Simulation summary

crystal & symmetry & case & theory & remark & surface energy [J/m²] \\
\hline
monoclinic Ag2 Cd1 S1 Se3 Sn1 & Cm & (001) surface & r2SCAN+rVV10 & - & 0.34 \\
Hf2GeSeS4 & P3m1 & (11-20) surface & r²SCAN & - & 0.74 \\
cubic In3 Pt3 Sn4 & Im-3m & (110) surface & r²SCAN & - & 0.59 \\
AlB2-type manganese diboride & P6/mmm & (10-11) surface & r²SCAN & - & 1.74 \\
monoclinic copper metaphosphate (CuP$_2$O$_6$) & P2/c & (100) surface & r2SCAN+U+rVV10 & - & 0.22 \\
La15TcO16Se4S8 & Pmm2 & (001) surface & r²SCAN & - & 0.77 \\
Ba2CdTi2O7 & P-421m & (201) surface & r²SCAN & - & 0.79 \\
monoclinic Ba2 H4 Pd1 & P2$_1$/m & (11-1) surface & r2SCAN+rVV10 & - & 0.57 \\
cubic sodium arsenide (Na$_3$As) & Fm-3m & (111) surface & r2SCAN+rVV10 & may be polar & 0.63 \\
Ti2RuBe & P4/mmm & (001) surface & r²SCAN & - & 2.57 \\
Tl3PmCl6 & P21/c & (100) surface & r2SCAN+rVV10 & - & 0.23 \\
rhombohedral F24 Os1 P8 Pt1 & R3m & (13-41) surface & r2SCAN+rVV10 & perhaps lowered by a distortion & 0.10 \\
LuSc2N & P63/mmc & (10-10) surface & r²SCAN & - & 1.54 \\
HfTiO4 & P2/c & (110) surface & r2SCAN+U & - & 1.42 \\
monoclinic Mo1 Se16 Ta1 Ti2 Zr4 & C2/m & (001) surface & r2SCAN+rVV10 & - & 0.18 \\
cubic Cu4 Hf1 Li1 & F-43m & (210) surface & r²SCAN & - & 1.78 \\
orthorhombic cesium tungstate (Cs$_2$WO$_4$) & Pnma & (001) surface & r2SCAN+rVV10 & - & 0.30 \\
cubic Hf3 Rh4 Te4 & P-43m & (100) surface & r²SCAN & - & 1.34 \\
orthorhombic thallium metavanadate (TlVO$_3$) & Pbcm & (110) surface & r²SCAN & - & 0.27 \\
tetragonal Ir2 Zn1 Zr1 & P4/mmm & (001) surface & r²SCAN & - & 2.35 \\
tetragonal La1 Pt12 & I4/mmm & (321) surface & r²SCAN & - & 1.56 \\
tetragonal O8 Sn6 Ti1 & I-4 & (213) surface & r2SCAN+rVV10 & - & 0.59 \\
In7Cl9 & Pa-3 & (100) surface & r2SCAN+rVV10 & - & 0.18 \\
ScCo2Ge & Fm-3m & (331) surface & r²SCAN & - & 1.86 \\